Computed values

thallous chloride in Cmcm, #63; GLLB-SC; hole mass (harmonic mean over directions): 0.530 m_e; vs expt.: TlCl (phase not stated): hole mass 0.58 m_e (longitudinal, polaron mass, 100 ellipsoid, at 5 K or lower, cyclotron resonance)
vacancy-ordered double perovskite cesium hexachlorotellurate in Fm$\bar{3}$m, #225; DFT (LDA); hole mass (harmonic mean over directions): 1.610 m_e
CsPbSnBr₅ in #69; DFT (LDA); hole mass (harmonic mean over directions): 1.216 m_e; shear modulus (Hill average): 12.56 GPa; Young's modulus (Hill average): 31.60 GPa; Poisson's ratio (Hill average): 0.258; longitudinal speed of sound in a polycrystal: 2.587 km/s
Zn$_{4}$SbB$_{3}$O$_{10}$ in Cm, #8; DFT-PBE (remark: doubtful); hole mass (harmonic mean over directions): 2.775 m_e